Computed values

Q: What does r2SCAN+U give for tapiolite-(Mn) (manganese tantalate)?
A: The relative change in cell parameter a (%) for a relative volume change of 1% is 0.39 and the percent change in lattice parameter c per 1% change in volume is 0.23.

Task: estimate the r2SCAN + spin-orbit coupling result for electrons in Ba4Nb2WO12 in R3m.
Answer: peak thermoelectric power factor per relaxation time at 300 K 6.9 ×10¹⁰ W/(m K² s), peak thermoelectric power factor per relaxation time at 600 K 22 ×10¹⁰ W/(m K² s) and peak thermoelectric power factor per relaxation time at 900 K 35 ×10¹⁰ W/(m K² s)

Q: What does r²SCAN give for YGaO3 in C2/c (at 600 K)?
A: The phonon thermal conductivity is 3.0 W/m-K, the lattice thermal conductivity without isotope scattering is 3.0 W/m-K, the κL at 100 nm grain size is 2.4 W/m-K, the lattice thermal diffusivity αL is 1.0 mm²/s, the CV per unit volume is 2.89 MJ/(m³ K) and the heat-capacity-weighted phonon–phonon linewidth in per cent of frequency is 3.8.

Q: What does r2SCAN+rVV10 give for Mg2Ga2Se5 in #164?
A: The F_vib including zero-point energy at 50 K is 31 meV atom⁻¹, the F_vib including zero-point energy at 100 K is 27 meV atom⁻¹, the F_vib including zero-point energy at 200 K is 7 meV atom⁻¹, the F_vib including zero-point energy at 298 K is -24 meV atom⁻¹, the F_vib including zero-point energy at 600 K is -160 meV atom⁻¹ and the F_vib including zero-point energy at 1000 K is -400 meV atom⁻¹.

Q: What does r²SCAN give for zinc sulphide in #186?
A: The powder SHG coefficient is 6.13 pm/V, the d_max for E(2ω) ∥ E(ω) is 11.5 pm/V and the Miller's ratio is 0.071 pm/V.

Task: estimate the r²SCAN result for BaAu2P4 in #70.
Answer: per-axis rms displacement of Ba atoms from equilibrium at 298 K 0.142 Å, per-axis rms displacement of Au atoms from equilibrium at 298 K 0.115 Å and per-axis rms displacement of P atoms from equilibrium at 298 K 0.114 Å

Q: What does HSE give for positive charge carriers (holes) in TlTbTe2 in #166?
A: The peak thermoelectric power factor per relaxation time at 300 K is 1.8 ×10¹⁰ W/(m K² s), the peak thermoelectric power factor per relaxation time at 600 K is 5.1 ×10¹⁰ W/(m K² s) and the peak thermoelectric power factor per relaxation time at 900 K is 9.4 ×10¹⁰ W/(m K² s).

Task: estimate the r²SCAN result for Hf2N2S in Immm.
Answer: Hf phonon band center 151 cm⁻¹, N phonon band center 559 cm⁻¹ and S phonon band center 224 cm⁻¹

Task: estimate the r2SCAN+rVV10 result for MgAl2Se4 in #121 (at 600 K).
Answer: median heat-carrier speed in the least thermally conductive direction 1.7 km/s and median lifetime of heat-carrying phonons along the direction of lowest thermal conductivity 23 ps

Q: What does r2SCAN + spin-orbit coupling give for electrons in Y4Zr3O12 in P-1?
A: The Seebeck coefficient S at T = 300 K and doping concentration 1e+18 cm⁻³ is -587 μV/K, the Seebeck coefficient S at T = 300 K and doping concentration 1e+19 cm⁻³ is -390 μV/K, the Seebeck coefficient S at T = 300 K and doping concentration 1e+20 cm⁻³ is -202 μV/K and the Seebeck coefficient S at T = 300 K and doping concentration 1e+21 cm⁻³ is -72 μV/K.

Q: What does r²SCAN give for Ag2Cr2GeS6 in #12 (at 300 K)?
A: The frequency below which phonons contribute 50% of κL is 88 cm⁻¹ and the frequency below which phonons contribute 90% of κL is 171 cm⁻¹.

Q: What does r2SCAN+rVV10 give for C12H24INaO6 in #148 (remark: without LO-TO splitting)?
A: The maximum zone-center phonon frequency (no LO-TO splitting) is 3118 cm⁻¹.